CoIr$_{2}$Sc (C2/m) was studied in r2SCAN+rVV10, where its net spin moment equals 0.57 Bohr magnetons per atom.
A (11-20) film of FePt2Au (about 8 Å thick) was studied in DFT (PBEsol), where its net spin moment equals 0.94 Bohr magnetons per atom.
Ni$_{2}$Fe(110) surface (I4/mmm) (3.5 Å thick film) was studied in DFT (PBEsol), where its net spin moment equals 1.42 Bohr magnetons per atom.
Within SOGGA, Ni$_{5}$Co$_{4}$ (I4/mmm) is found to have a net spin moment of 1.08 Bohr magnetons per atom.
The (110) surface of MnNi2Al3 (P4/mmm) (7.9 Å film) was studied in DFT (LDA), where its net spin moment equals 0.46 Bohr magnetons per atom.
Within DFT (r2SCAN), Ir$_{2}$FeMg(110) surface (Fm$\bar{3}$m) (6.4 Å thick film) is found to have a net spin moment of 1.03 Bohr magnetons per atom.
The (100) surface of Rh2O3(II)-type Fe2O3 (Pbcn) (10.3 Å film) was studied in hybrid DFT (HSE06), where its net spin moment equals 2.00 Bohr magnetons per atom.
CoFe$_{6}$(110) surface (I4/mmm) (4.0 Å thick film) was studied in DFT (PBEsol), where its net spin moment equals 2.46 Bohr magnetons per atom.